DFT results

Task: estimate the Boltzmann equation in r²SCAN, with Cu's mass set to 20 result for Al1 Cu1 N4 W1 Zn1 (I4̄) (temperature: 300, mass of: Cu, mass: 20.0).
Answer: average lattice thermal conductivity at 300 K (BTE, r2SCAN) with the atomic mass of one element changed 21.30 W/m·K, lattice thermal conductivity along the most conductive direction at 300 K (BTE, r2SCAN, atomic mass of one element changed) 27.26 W/m·K, minimum over directions of the lattice thermal conductivity κl at 300 K from r2SCAN Boltzmann transport with mass substitution on one element 18.32 W/m·K, κL,max/κL,min at 300 K (r²SCAN, BTE, mass of one element modified) 1.49, r2SCAN BTE isotope-pure κph at T = 300 K, averaged over directions, with one element assigned a different mass 21.66 W/m·K and average frequency-normalised phonon broadening at 300 K from Boltzmann transport in r2SCAN with a modified mass for one element 2.57 %

Task: estimate the Boltzmann equation in r²SCAN, with Ba's mass set to 226 result for Ba6 Ce1 O8 (Fm3̄m) (temperature: 300, mass of: Ba, mass: 226.0).
Answer: average lattice thermal conductivity at 300 K (BTE, r2SCAN) with the atomic mass of one element changed 1.56 W/m·K, lattice thermal conductivity along the most conductive direction at 300 K (BTE, r2SCAN, atomic mass of one element changed) 1.56 W/m·K, minimum over directions of the lattice thermal conductivity κl at 300 K from r2SCAN Boltzmann transport with mass substitution on one element 1.56 W/m·K, κL,max/κL,min at 300 K (r²SCAN, BTE, mass of one element modified) 1.00, r2SCAN BTE isotope-pure κph at T = 300 K, averaged over directions, with one element assigned a different mass 1.56 W/m·K and average frequency-normalised phonon broadening at 300 K from Boltzmann transport in r2SCAN with a modified mass for one element 6.87 %

Task: estimate the Boltzmann equation in r²SCAN, with Cd's mass set to 200.6 result for Cd1 Mn1 S2 (P3m1) (temperature: 300, mass of: Cd, mass: 200.6) (remark: without scattering by spins).
Answer: average lattice thermal conductivity at 300 K (BTE, r2SCAN) with the atomic mass of one element changed 6.14 W/m·K, lattice thermal conductivity along the most conductive direction at 300 K (BTE, r2SCAN, atomic mass of one element changed) 7.46 W/m·K, minimum over directions of the lattice thermal conductivity κl at 300 K from r2SCAN Boltzmann transport with mass substitution on one element 3.50 W/m·K, κL,max/κL,min at 300 K (r²SCAN, BTE, mass of one element modified) 2.13, r2SCAN BTE isotope-pure κph at T = 300 K, averaged over directions, with one element assigned a different mass 6.28 W/m·K and κL along a at 300 K (BTE, r2SCAN, one element's mass modified) 7.46 W/m·K

Q: What does Boltzmann equation in r²SCAN, with Ra's mass set to 137.3 give for Ni1 O3 Ra1 (P6₃/mmc) (temperature: 300, mass of: Ra, mass: 137.3)?
A: The average lattice thermal conductivity at 300 K (BTE, r2SCAN) with the atomic mass of one element changed is 19.94 W/m·K, the lattice thermal conductivity along the most conductive direction at 300 K (BTE, r2SCAN, atomic mass of one element changed) is 51.51 W/m·K, the minimum over directions of the lattice thermal conductivity κl at 300 K from r2SCAN Boltzmann transport with mass substitution on one element is 4.16 W/m·K, the κL,max/κL,min at 300 K (r²SCAN, BTE, mass of one element modified) is 12.38, the r2SCAN BTE isotope-pure κph at T = 300 K, averaged over directions, with one element assigned a different mass is 21.20 W/m·K and the average frequency-normalised phonon broadening at 300 K from Boltzmann transport in r2SCAN with a modified mass for one element is 1.12 %.